Within r²SCAN, interstitial Pt in alpha-quartz SiO2 (P3221) (in its lowest form at each charge) (remark: not checked against measurements) is found to have a P_min (q = +2, EF at VBM), lowest principal value of the elastic dipole tensor Pij (P > 0 for expansion) of -4.2 eV, a second-largest principal value of the elastic dipole tensor Pij at q = +2 with the Fermi level at the valence band edge (positive sign for expansion) of 5.5 eV and a largest elastic dipole eigenvalue at charge +2, Fermi energy at the valence-band maximum (positive if the lattice expands) of 7.6 eV.
Within HSE, the O-O pair (O_{C}–O_{C}) in 4H-carborundum (in its lowest form at each charge) (remark: not checked against measurements) is found to have a P_min (q = +2, EF at VBM), lowest principal value of the elastic dipole tensor Pij (P > 0 for expansion) of -15.0 eV, a second-largest principal value of the elastic dipole tensor Pij at q = +2 with the Fermi level at the valence band edge (positive sign for expansion) of -5.1 eV and a largest elastic dipole eigenvalue at charge +2, Fermi energy at the valence-band maximum (positive if the lattice expands) of 25.5 eV.
The H-N pair (H_{i}–N_{i}) in gallium mononitride (in its lowest form at each charge) was studied in DD-r2SCAN (remark: the pair may not be bound; not checked against measurements), where its P_min (q = +2, EF at VBM), lowest principal value of the elastic dipole tensor Pij (P > 0 for expansion) equals 13.9 eV, its second-largest principal value of the elastic dipole tensor Pij at q = +2 with the Fermi level at the valence band edge (positive sign for expansion) equals 18.5 eV and its largest elastic dipole eigenvalue at charge +2, Fermi energy at the valence-band maximum (positive if the lattice expands) equals 28.8 eV.
Within r²SCAN, a N interstitial (N_{i}) in indium gallium zinc oxide (P2/m) (with its cations ordered, in its lowest form at each charge) (remark: the supercell may bias an open shell's anisotropy; not checked against measurements) is found to have a lowest eigenvalue of the elastic dipole tensor in charge state 0 (positive for lattice expansion) of 8.4 eV, an intermediate eigenvalue of the elastic dipole tensor in charge state 0 (positive for lattice expansion) of 8.5 eV and an elastic dipole tensor, max. principal value (q = 0, > 0 for expansion) of 20.1 eV.